Task: estimate the HSE06 result for ordered PbSi<sub>1.5</sub>Ge<sub>2.5</sub> (R3m) (using the Sn<sub>2</sub>Si<sub>3</sub>Ge<sub>5</sub> cell parameters).
Answer: theoretical electronic band gap 0.0 eV

Q: What does PET-OMat-S (machine-learned potential) give for Hg3 Mn5 S8 (P3m1) (remark: not the ground state)?
A: The formation energy is -0.4 eV per atom.